Simulation summary

Ba2Au3Se2Te2 [I4/mmm] | PET-OMAD-S (machine-learned potential) | VRH shear modulus G: 11.15 GPa | Young's modulus (Voigt–Reuss–Hill average): 30.06 GPa | elastic tensor component C11: 108.1 GPa | elastic tensor component C12: 32.89 GPa | elastic tensor component C13: 3.16 GPa | elastic tensor component C33: 43.08 GPa
InSnCu₂ [P-6m2, no. 187] | DFT (PBEsol) | volume: 18.2 A^3/atom
La₂CuP₂O [C2/m, no. 12], -1.5% equibiaxial strain in (001) | MACE-MPA-0 (machine-learned potential) | E_strain: 5.090 meV/atom | average in-plane stress (σxx + σyy)/2 (tensile > 0): -2.765 GPa
C26H10N4 [P-1] | r2SCAN50 (remark: doubtful: the k-mesh, or the interpolation on it, may be too coarse) | calculated bandgap energy: 2.58 eV
Fe₅InAl₄ [P4/mmm, no. 123] | DFT-LDA (remark: doubtful: it includes the strain energy of another functional's geometry) | E_form: -0.24 eV/atom
4H-zinc monosulfide [P6₃mc, no. 186] | mBJ | median optical transition energy: 7.740 eV
V₆InSn [Pm-3, no. 200] | v2-sregTM | calculated bandgap energy: 0.00 eV
Cs₄Te₃Se [Pm, no. 6] | DFT (PBEsol) | strong-absorption edge at α = 10 × 10⁴ cm⁻¹: 1.646 eV | reflectance at 589 nm: 19.44 % | 589 nm refractive index: 2.195 | optical extinction coefficient at a wavelength of 589 nm: 0.831 | 193 nm refractive index: 1.396 | optical extinction coefficient at a wavelength of 193 nm: 1.369
Co₃Cu₃Al₂ [Amm2, no. 38], +0.75% equibiaxial strain in (001) | DFT (PBEsol) | cell parameter a: 4.125 angstrom | length of lattice vector b: 5.075 angstrom | unit-cell parameter c: 8.722 angstrom | crystallographic density Dx: 7.665 g/cm³ | average distance from each atom to its closest neighbor: 2.491 angstrom | min. Al–1NN distance: 2.496 angstrom
BaLaFeO₄ [I4mm, no. 107] | DFT (PBEsol) | electronic DOS in a window of about ±0.2 eV centered on the Fermi energy: 0.309 states/eV per atom | spin polarization near EF: -69.37 % | maximum local spin moment: 2.873 μB
Zr3AlSe [Cmcm] | PET-OMAD-S (machine-learned potential) | min. optical phonon freq. at Γ (imag. as negative): 67.29 cm^-1
Hf₂NbSe₆ [C2/m, no. 12] | TM | electronic DOS in a window of about ±0.2 eV centered on the Fermi energy: 0.370 states/eV per atom
ScFeSb [P6₃mc, no. 186], FM spin arrangement | r2SCAN meta-GGA (remark: doubtful: it includes the strain energy of another functional's geometry) | E_form: -0.45 eV/atom
Cu₄SiGeTe₆ [Cm, no. 8], -1.6% equibiaxial strain in (100) | r2SCAN meta-GGA | cell parameter a: 7.338 angstrom | length of lattice vector b: 12.38 angstrom | unit-cell parameter c: 7.170 angstrom | crystallographic density Dx: 5.995 g/cm³ | average distance from each atom to its closest neighbor: 2.532 angstrom | min. Ge–1NN distance: 2.584 angstrom
Ga2PtNiN [P4/mmm], at 10 GPa | SevenNet-0 (machine-learned potential) | elastic tensor component C11: 294.7 GPa | elastic tensor component C12: 131.5 GPa | elastic tensor component C13: 122.5 GPa | elastic tensor component C33: 309.9 GPa | elastic tensor component C44: -2.00 GPa
Fe₇Co₂ [P-3m1, no. 164] | DFT (PBEsol) | electronic DOS in a window of about ±0.2 eV centered on the Fermi energy: 0.642 states/eV per atom | spin polarization near EF: 13.31 % | maximum local spin moment: 2.539 μB